ZrO2 (orthorhombic, Pca21, polar) with 3.12% of the anions replaced by Se, stress-free, Zr32O62Se2 cell, single domain, axis 1 the long one and 3 along the polarization as counted from fluorite by r2SCAN meta-GGA (remark: not checked against measurements) -> piezoelectric constant e33 -1.61 C/m2, piezoelectric constant e31 -1.74 C/m2, piezoelectric constant e32 -2.40 C/m2, piezoelectric constant e15 -0.29 C/m2, piezoelectric constant e24 0.64 C/m2
polar orthorhombic (Pca21) Hf0.5Zr0.5O2 with Sr on 3.12% of the cation sites, compensating vacancies on 1.56% of the O sites and uncompensated vacancies on 3.12% of the O sites, stress-free, one quasi-random Zr16Hf15SrO61 cell, single domain, axis 1 the long one and 3 along the polarization as counted from fluorite by r2SCAN+rVV10 (remark: not checked against measurements) -> piezoelectric constant e33 -1.32 C/m2, piezoelectric constant e31 -1.02 C/m2, piezoelectric constant e32 -1.36 C/m2, piezoelectric constant e15 0.00 C/m2, piezoelectric constant e24 0.73 C/m2